Calculated properties

MoNS (space group R-3m)
functional: DD-r2SCANH with spin-orbit coupling
excess of the least direct gap over the band gap by DD-r2SCANH: 0.06 eV

Sc<sub>3</sub>AlB<sub>5</sub> (space group P-62m)
functional: r2SCAN+rVV10
formation energy: -0.67 eV/atom